* potassium tantalum ruthenium oxide (K₂TaRuO₆) (Fm3̄m, #225), Ti(Ta) center, 1 of 4 replaced: TM (remark: not the ground state; doubtful) D(E) averaged from about 0.4 eV below to about 0.4 eV above E_F 0.370 states/eV per atom, spin polarization P close to the Fermi level 29.28 %, cell spin magnetic moment 6.112 μ_B, largest local spin magnetic moment μ_spin 1.000 μ_B